Simulation summary

- lanthanum copper oxyselenide (LaCuOSe) in P4/nmm, tetragonal, element: Cu: r2SCAN, harmonic single-axis r.m.s. atomic displacement √⟨u²⟩ of Cu at T = 298 K (r2SCAN meta-GGA) 0.156 Å
- AgCuSnTe<sub>4</sub>Zn in I-4, tetragonal, element: Cu: r2SCAN, harmonic single-axis r.m.s. atomic displacement √⟨u²⟩ of Cu at T = 298 K (r2SCAN meta-GGA) 0.1403 Å